Computed values

loss of O⁻ from MnO(OH)2 on gas-phase electron attachment to leave neutral Mn(OH)2; PBE0-D3(BJ)//ωB97X-D3(BJ) (remark: not checked against measurements; the double hybrid and the other functionals disagree); thermochemical threshold at 0 K: 1.62 eV
InGaZnO4 quenched into the amorphous state at 3 K ps⁻¹, Ga atom (neighbours O at 1.81, 1.82 and 1.92 Å; H at 1.66 Å; nearest metal Zn at 3.05 Å; 1.66 Å from the defect) at an O vacancy holding two H (charge 0; as two H on metals; the missing O was bonded to 2 In and 1 Ga; nearest metals Ga at 1.9 Å, In at 2.0 Å, In at 2.5 Å, Zn at 3.1 Å and Ga at 3.4 Å); r2SCAN (remark: such values missed their lab check; a learned potential made the glass); ⁷¹Ga quadrupolar coupling constant C_Q: -17.6 MHz; asymmetry parameter of the nuclear quadrupole interaction: 0.47
substitutional S on Mo sites at the MoSi2(110)/TiN(111) interface (tetragonal MoSi2, Ti-terminated TiN), solute at an Mo site, 0.5 Å from the interface plane, 0.71 nm² of interface per solute atom, matching 4:9 surface unit cells, rotated 0.1°, TiN at 0.9% and 0.6% strain; r2SCAN (remark: not checked against measurements; an idealized interface, with no sites tried inside the TiN; the solute relaxes over 1 Å off that site); E_seg relative to a substitutional site in bulk MoSi2 (negative if bound): -2.26 eV
Pt(MeCp)Me3 adsorbed on bare Pt(111), molecular adsorbate, areal density 0.94 nm⁻²; rev-vdW-DF2 (remark: partly dissociated, with a bond stretched by over 18%); shortest C-Pt bond length between adsorbate and surface: 2.13 angstrom
hydroxylated wurtzite ZnO(0001) with 5.6×10¹⁴ cm⁻² bridging OH groups, reaction O-H* + O-GaEt2* → (O)2GaEt* + C2H6 (later ligand exchange; following O-H* + GaEt3 → O-GaEt2* + C2H6; the grafted Ga is bonded to one O and one OH of the surface), 1.08 nm² surface cell; transition-state theory on rev-vdW-DF2//r²SCAN+rVV10 (remark: r2SCAN+rVV10 missed its lab check on barriers; may be largely strain; the polar slab has an unscreened field); decadic logarithm of the kinetic constant for passing over the barrier, k in s⁻¹, at 100 °C: -2.6; decadic logarithm of the kinetic constant for passing over the barrier, k in s⁻¹, at 200 °C: 0.6; decadic logarithm of the kinetic constant for passing over the barrier, k in s⁻¹, at 300 °C: 2.7; decadic logarithm of the kinetic constant for passing over the barrier, k in s⁻¹, at 400 °C: 4.2
Si0.5Ge0.5(100), with OH on each dimer's Si and H on its Ge, on alternate sides of the row, etch step (*Ge)(*GeH)(*Si)Si(OH) + H2O(g) + H2O(g) → (*Ge)(*Si)Si(OH)2 + *GeH2 + H2O(g) (H2O breaking the Si-Ge dimer bond, with a second H2O as the proton's relay), at the Si that starts bonded to O at 1.66, Si at 2.36, Ge at 2.40 and Ge at 2.46 Å, whose 2.46 Å bond breaks, 1.22 nm² cell; r²SCAN+rVV10 (remark: its k-points omit Γ, so the gap may be too wide; one random arrangement of the alloy); pre-reaction highest occupied energy level of the slab with respect to vacuum: -4.73 eV; E_LUMO − E_vac of the slab before reaction: -3.24 eV; highest occupied energy level of the slab relative to vacuum after the reaction step and removal of any gaseous product: -4.78 eV
β-Si3N4 (P6_3/m), Hg dopant on a Si site (Hg_Si), charge state -2; r2SCAN; N Bader charge averaged over 3 atoms located 2.1 Å from the center of the defect: -2.09 e; Bader effective charge of an individual N atom at a distance of 2.2 Å from the defect center: -2.11 e; Si Bader charge averaged over 4 atoms located 3.0 Å from the center of the defect: 3.09 e; Bader effective charge of an individual N atom at a distance of 3.1 Å from the defect center: -2.31 e; Bader effective charge of an individual Si atom at a distance of 3.1 Å from the defect center: 3.08 e; Si Bader charge averaged over 3 atoms located 3.2 Å from the center of the defect: 3.09 e
sublimation 1/2 In2(C2H7N2)2(Me)4(s) → InC4H13N2(g) (C2H7N2 has SMILES CN(C)[NH-]), molecular solid, space group P-1, 1 formula unit in the primitive cell, assumed isostructural with the gallium analog; PBE0-D4//rev-vdW-DF2 (remark: the same calculation in rev-vdW-DF2 missed its lab check on differences between like compounds; the real compound may be bridged, and far less volatile); static energy of sublimation ΔE_sub, phonons and molecular vibrations excluded: 146.9 kJ/mol; molar sublimation enthalpy Δ_subH_m(298 K): 139.1 kJ/mol
gaseous AlOCl2, name: dichlorooxoaluminium; ωB97X-D3(BJ); interatomic distance d(Al-O): 1.729 angstrom; Al–Cl distance (center to ligand): 2.064 angstrom; θ(Cl–Al–Cl): 124 deg; bond angle ∠(Cl–Al–O): 118 deg
monoclinic HfO2, Cu dopant on a Hf site (Cu_Hf), total magnetization (μB): 1 for q = -2, 0 for q = -3; r2SCAN (remark: the host also self-traps holes; such values missed their lab check); PL FWHM (0 K, hole capture, initial charge -3): 0.50 eV
transition state of the gas-phase reaction MoH2Cp2 + SiF(OSiH3)3 → MoHCp2F + SiH(OSiH3)3, singlet path; second reactant: a molecular model of a fluoride; surface modeled: silica; ωB97X-D3(BJ); absolute value of the imaginary frequency: 272 cm-1; additional inter-reactant Mo–Si bond distance: 3.38 angstrom; Mayer bond order of the additional Mo–Si bond between the two reactants: 0.14; q_Hirshfeld (first reactant fragment): 0.54 e
amorphous In2O3 (a-In2O3), O atom (bonded to 4 In at 2.10 to 2.27 Å), defect-free, melt-quenched sample 3; HSE06 on r²SCAN geometries (remark: such values missed their lab check; a learned potential made the glass); electric quadrupole coupling constant C_Q of the O-17 nucleus: 2.38 MHz